DFT results

Sc_Al in the Mo(110)/a-Al<sub>2</sub>O<sub>3</sub>/Mo(110) stack with 6.2 excess O per nm², distance 2.4 Å to the electrode's outermost atomic plane, interface 1, bonds to 5 O, 8.9×10¹³ cm⁻² / HSE06 (remark: one site in one model; only its sign was checked against measurements) / electron barrier shift (positive for an increase in effective work function) 0.05 eV